Calculated properties

- intermetallic TiNbNi (Fmmm, No. 69): r2SCAN meta-GGA electric field gradient V_zz at Ti 2.11 ×10²¹ V/m², EFG asymmetry parameter η at the Ti site 0.04, unsigned quadrupole coupling constant (QCC) of Ti 12.6 MHz, frequency of the uppermost Ti NQR line 2.70 MHz, electric field gradient V_zz at Nb 11.9 ×10²¹ V/m², EFG asymmetry parameter η at the Nb site 0.82
- Ba2TaS4 (barium tantalum sulfide) (I4/mmm, No. 139): r2SCAN+rVV10 electric field gradient V_zz at Ba -2.63 ×10²¹ V/m², EFG asymmetry parameter η at the Ba site 0.00, unsigned quadrupole coupling constant (QCC) of Ba 15.0 MHz, frequency of the uppermost Ba NQR line 7.51 MHz, electric field gradient V_zz at Ta 4.49 ×10²¹ V/m², EFG asymmetry parameter η at the Ta site 0.00
- CaZnSnF6 (calcium zinc tin fluoride) (P312, No. 149): r2SCAN meta-GGA electric field gradient V_zz at Ca 2.58 ×10²¹ V/m², EFG asymmetry parameter η at the Ca site 0.00, unsigned quadrupole coupling constant (QCC) of Ca 2.55 MHz, frequency of the uppermost Ca NQR line 0.546 MHz, electric field gradient V_zz at Zn 0.72 ×10²¹ V/m², EFG asymmetry parameter η at the Zn site 0.00
- Na5ReO6 (sodium rhenium oxide) (C2/m, No. 12): r2SCAN meta-GGA electric field gradient V_zz at Re -8.14 ×10²¹ V/m², EFG asymmetry parameter η at the Re site 0.25, unsigned quadrupole coupling constant (QCC) of Re 382 MHz, frequency of the uppermost Re NQR line 113 MHz